Simulation summary

Crystal, Symmetry, System, Functional, Remark, Effective mass of electrons [m₀]
AlGaO4Zn, "R3m, No. 160", +3.38% shear strain between [11-20] and [1-100], DFT (PBEsol), -, 0.26
MoS2Se2W, "Cm, No. 8", "+1.5% biaxial strain in the (100) plane, other dimensions held", r2SCAN+D3(BJ), doubtful, 0.60
w-aluminum nitride, -, at 6 GPa, DFT-LDA, -, 0.31
AlAs4Ga5P2, "R3, No. 146", at 2 GPa, DFT (PBE), -, 0.09
cotunnite (lead dichloride), -, +0.75% biaxial strain in the (010) plane, r2SCAN meta-GGA, doubtful: the result may have an error that comes from the set-up or the analysis, 1.00
LaO6Pb2Ta, "C2/m, No. 12", +1.2% biaxial strain in the (001) plane, DFT (PBE), -, 0.36
MgSiO3, R3c, -, rSCAN, -, 0.44
AlB3N4, "Imm2, No. 44", at 1.5 GPa, GFN1-xTB (tight binding), -, 1.28